Calculated properties

We ran r2SCAN on an O atom (bonded to 3 Ga; 3.74 Å from the defect) at interstitial H (charge -1; as a hydroxyl; nearest metals Ga at 2.5 Å, In at 2.7 Å, In at 2.8 Å, In at 3.2 Å and Ga at 3.2 Å) in amorphous InGaZnO_x (In/Ga/Zn molar ratio 1/4/1) (remark: not checked against measurements; a learned potential made the glass; metals trap two of the electrons, and in HSE06 such forms are almost never as stable as charge +1; without the cell's charged background, about 0.2 eV higher per unit of positive charge; with the core hole its sign may differ) and found that its initial-state O 1s binding-energy shift (relative to its element's mean in the defect-free film) is -0.49 eV and its initial-state O 1s binding-energy shift (relative to the same atom without the defect) is -0.19 eV.